DFT results

cubic copper (Cu) (Fm-3m), Mn_Cu-B_i pair, 108-site supercell, pair separation 4.07 Å, 1 common host neighbor, B coordinated by 6 Cu by DFT (r2SCAN) => relaxation volume change ΔV_rel on pairing 0.0 Å^3, maximum host-atom displacement 0.20 Å, Mn Bader charge 0.72 e, nearest Mn–Cu separation 2.51 Å, offset Δr(Mn) from the lattice site 0.03 Å, B Bader charge -0.25 e
cubic molybdenum (Mo) (Im-3m), substitutional Ru-Ru pair on Mo sites, 108-site supercell, 2.92 Å apart on lattice sites 2.73 Å apart, no shared host neighbours by DFT (r2SCAN) => relaxation volume change ΔV_rel on pairing 0.1 Å^3, maximum host-atom displacement 0.04 Å, Ru Bader charge -0.78 e, nearest Ru–Mo separation 2.65 Å, offset Δr(Ru) from the lattice site 0.09 Å
cubic metallic rhodium (Rh) (Fm-3m), Ti_Rh-N_i pair, 108-site supercell, pair separation 3.38 Å, 3 common host neighbors, N coordinated by 6 Rh by DFT (r2SCAN) => relaxation volume change ΔV_rel on pairing -0.2 Å^3, maximum host-atom displacement 0.11 Å, Ti Bader charge 1.53 e, nearest Ti–Rh separation 2.64 Å, offset Δr(Ti) from the lattice site 0.07 Å, N Bader charge -0.88 e
Ru (P63/mmc), W-N pair (W on Ru's site and interstitial N), 96-site supercell, 3.63 Å apart, sharing 2 host neighbours, N beside 6 Ru by DFT (r2SCAN) => relaxation volume change ΔV_rel on pairing -0.1 Å^3, maximum host-atom displacement 0.14 Å, W Bader charge 0.88 e, nearest W–Ru separation 2.64 Å, offset Δr(W) from the lattice site 0.02 Å, N Bader charge -1.09 e
orthorhombic nickel monosilicide (NiSi) (Pnma), Pt-O complex (substitutional Pt and off-center substitutional O on two Ni sites), MnP prototype, 96 sites in the supercell, d = 3.42 Å, site distance 3.34 Å, common host neighbours: 1, 3 Si around O by DFT (r2SCAN) => relaxation volume change ΔV_rel on pairing 0.0 Å^3, maximum host-atom displacement 0.31 Å, Pt Bader charge -1.66 e, nearest Pt–Si separation 2.37 Å, offset Δr(Pt) from the lattice site 0.14 Å, O Bader charge -1.74 e
cubic cobalt metal (Co) (Fm-3m), Mn_Co-C_i pair, 108-site supercell, pair separation 3.06 Å, 3 common host neighbors, C coordinated by 6 Co by DFT (r2SCAN) => relaxation volume change ΔV_rel on pairing 0.2 Å^3, maximum host-atom displacement 0.11 Å, Mn Bader charge 0.53 e, nearest Mn–Co separation 2.52 Å, offset Δr(Mn) from the lattice site 0.02 Å, C Bader charge -0.96 e